Computed values

crystal	case	functional	remark	result
amorphous In-Ga-O with In:Ga = 1:5	Ga atom (bonded to 4 O; 3.26 Å from the defect) at an O vacancy holding one H (charge -1; as H on metal; the missing O was bonded to 1 In and 2 Ga; nearest metals In at 1.8 Å, Ga at 2.0 Å, Ga at 2.2 Å, Ga at 3.3 Å and Ga at 3.5 Å)	r²SCAN	such values missed their lab check; a learned potential made the glass; metals trap two of the electrons, and in HSE06 such forms are almost never as stable as charge +1	NQCC C_Q for Ga-71 -19.7 MHz; quadrupolar asymmetry 0.64
a-InGaZnO (In:Ga:Zn = 1:3:6)	Ga atom (bonded to 4 O at 1.81 to 1.86 Å), undefected host, quenched structure no. 8	HSE06 on r2SCAN geometries	such values missed their lab check; a learned potential made the glass	NQCC C_Q for Ga-71 18.2 MHz
a-InGaZnO (In:Ga:Zn = 2:3:1)	Ga atom (bonded to 4 O; 3.52 Å from the defect) at an O vacancy (charge 0; the missing O was bonded to 2 Ga and 1 Zn; nearest metals Ga at 0.9 Å, Ga at 2.0 Å, Zn at 2.2 Å, Zn at 2.9 Å and Ga at 3.2 Å)	r²SCAN	such values missed their lab check; a learned potential made the glass; includes a lasting rearrangement of the glass	NQCC C_Q for Ga-71 19.0 MHz; quadrupolar asymmetry 0.63
a-InGaZnO (In:Ga:Zn = 1:4:1)	Ga atom (bonded to 5 O; 3.47 Å from the defect) at an O vacancy holding one H (charge -1; as H on metal; the missing O was bonded to 3 Ga and 1 Zn; nearest metals Ga at 1.5 Å, Ga at 1.8 Å, Zn at 2.2 Å, Ga at 2.4 Å and Zn at 3.4 Å)	LAK on r2SCAN geometries	such values missed their lab check; a learned potential made the glass; it may ionize in a larger cell; metals trap two of the electrons, and in HSE06 such forms are almost never as stable as charge +1	NQCC C_Q for Ga-71 -14.8 MHz
a-InGaZnO (In:Ga:Zn = 3:2:1)	Ga atom (bonded to 4 O; 2.96 Å from the defect) at interstitial H (charge +1; as a hydroxyl; nearest metals Zn at 2.3 Å, Ga at 2.4 Å, In at 2.6 Å, Ga at 3.0 Å and In at 3.0 Å)	LAK on r2SCAN geometries	such values missed their lab check; a learned potential made the glass	NQCC C_Q for Ga-71 12.4 MHz
amorphous In-Ga oxide (In:Ga = 3:1)	Ga atom (bonded to 5 O; 3.33 Å from the defect) at an O vacancy holding one H (charge +1; as H on metal; the missing O was bonded to 3 In; nearest metals In at 2.2 Å, In at 2.5 Å, In at 2.6 Å, In at 2.8 Å and Ga at 3.0 Å)	r²SCAN	such values missed their lab check; a learned potential made the glass	NQCC C_Q for Ga-71 22.2 MHz; quadrupolar asymmetry 0.88
amorphous Ga2O3	Ga atom (bonded to 4 O; 3.32 Å from the defect) at an O vacancy with one H 2.3 Å away (charge -1; as H on metal; the missing O was bonded to 3 Ga; the metals nearest to the vacant site are Ga at 1.0 Å, Ga at 1.7 Å, Ga at 3.0 Å, Ga at 3.5 Å and Ga at 3.6 Å)	LAK on r2SCAN geometries	such values missed their lab check; a learned potential made the glass; metals trap two of the electrons; includes a lasting rearrangement of the glass	NQCC C_Q for Ga-71 11.4 MHz
amorphous Ga-Zn-O with Ga:Zn = 5:1	Ga atom (bonded to 5 O at 1.88 to 2.04 Å), undefected host, quenched structure no. 7	HSE06 on r2SCAN geometries	such values missed their lab check; a learned potential made the glass; the sign means little, as η is near 1	NQCC C_Q for Ga-71 29.8 MHz
amorphous In-Ga-O with In:Ga = 1:2	Ga atom (bonded to 4 O at 1.81 to 1.95 Å), undefected host, quenched structure no. 6	r²SCAN	such values missed their lab check; a learned potential made the glass	NQCC C_Q for Ga-71 -22.8 MHz; quadrupolar asymmetry 0.48
amorphous Ga-Zn oxide (Ga:Zn = 2:1)	Ga atom (bonded to 4 O; 3.62 Å from the defect) at an O vacancy holding one H (charge +1; as H on metal; the missing O was bonded to 3 Ga; nearest metals Ga at 1.7 Å, Ga at 2.1 Å, Ga at 3.0 Å, Ga at 3.0 Å and Zn at 3.1 Å)	r²SCAN	such values missed their lab check; a learned potential made the glass	NQCC C_Q for Ga-71 -10.1 MHz; quadrupolar asymmetry 0.69
amorphous In-Ga-O with In:Ga = 1:1	Ga atom (bonded to 4 O; 2.99 Å from the defect) at interstitial H (charge -1; as H on metal; nearest metals Ga at 1.7 Å, In at 1.9 Å, Ga at 2.9 Å, Ga at 3.0 Å and In at 3.5 Å)	r²SCAN	such values missed their lab check; a learned potential made the glass; usually not the lowest form at this charge	NQCC C_Q for Ga-71 24.2 MHz; quadrupolar asymmetry 0.08
amorphous Ga-Zn-O with Ga:Zn = 1:1	Ga atom (bonded to 5 O; 3.95 Å from the defect) at interstitial H (charge -1; as a hydroxyl; nearest metals Zn at 2.4 Å, Ga at 2.5 Å, Ga at 2.6 Å, Zn at 2.7 Å and Ga at 3.0 Å)	r²SCAN	such values missed their lab check; a learned potential made the glass; metals trap two of the electrons; includes a lasting rearrangement of the glass	NQCC C_Q for Ga-71 -17.2 MHz; quadrupolar asymmetry 0.73
amorphous Ga-Zn-O with Ga:Zn = 1:5	Ga atom (neighbours O at 1.83, 1.83 and 1.85 Å; H at 1.61 Å; nearest metal Zn at 2.89 Å; 1.61 Å from the defect) at an O vacancy holding two H (charge +2; as one H on metal and a hydroxyl; the missing O was bonded to 1 Ga and 3 Zn; nearest metals Ga at 1.8 Å, Zn at 1.9 Å, Zn at 2.5 Å, Ga at 3.2 Å and Zn at 3.2 Å)	HSE06 on r2SCAN geometries	such values missed their lab check; a learned potential made the glass; the sign means little, as η is near 1	NQCC C_Q for Ga-71 13.9 MHz; quadrupolar asymmetry 0.90
amorphous Ga-Zn-O with Ga:Zn = 1:2	Ga atom (bonded to 4 O; 3.65 Å from the defect) at an O vacancy holding one H (charge +1; as H on metal; the missing O was bonded to 1 Ga and 3 Zn; nearest metals Ga at 1.8 Å, Zn at 2.3 Å, Zn at 2.4 Å, Zn at 2.5 Å and Zn at 3.6 Å)	r²SCAN	such values missed their lab check; a learned potential made the glass; the sign means little, as η is near 1	NQCC C_Q for Ga-71 17.5 MHz; quadrupolar asymmetry 0.97
a-InGaZnO (In:Ga:Zn = 1:1:2)	Ga atom (bonded to 4 O; 3.52 Å from the defect) at interstitial H (charge -1; as H on metal; nearest metals Zn at 1.8 Å, Zn at 1.8 Å, Zn at 2.5 Å, Zn at 2.7 Å and In at 3.0 Å)	HSE06 on r2SCAN geometries	such values missed their lab check; a learned potential made the glass; usually not the lowest form at this charge	NQCC C_Q for Ga-71 -12.0 MHz
a-InGaZnO (In:Ga:Zn = 2:1:2)	Ga atom (bonded to 4 O; 2.49 Å from the defect) at interstitial H (charge +1; as a hydroxyl; nearest metals Ga at 2.5 Å, Ga at 2.5 Å, Zn at 2.6 Å, In at 2.7 Å and In at 2.7 Å)	HSE06 on r2SCAN geometries	such values missed their lab check; a learned potential made the glass; includes a lasting rearrangement of the glass; the sign means little, as η is near 1	NQCC C_Q for Ga-71 10.3 MHz